Computed values

Formula	Symmetry	Case	Method	Result
AgGaCr4S8	No. 216	-	r2SCAN	rms vibrational amplitude of silver along a single axis at T = 298 K 0.104 Å; rms vibrational amplitude of gallium along a single axis at T = 298 K 0.082 Å; rms vibrational amplitude of chromium along a single axis at T = 298 K 0.079 Å; rms vibrational amplitude of sulfur along a single axis at T = 298 K 0.082 Å
AgCN4H4	No. 2	free holes	r2SCAN + SOC	S (300 K, doping 1e+18 cm⁻³) 602 μV K⁻¹; S (300 K, doping 1e+19 cm⁻³) 404 μV K⁻¹; S (300 K, doping 1e+20 cm⁻³) 211 μV K⁻¹; S (300 K, doping 1e+21 cm⁻³) 58 μV K⁻¹